DFT results

r²SCAN+D4 predicts that the (0 0 1) surface plane of ordered HfNI0.5Cl0.5 (#59) has a surface formation energy of 0.09 J/m². PBE predicts that the (111) surface of CeRh2 (Fd-3m) has a surface formation energy of 1.66 J/m².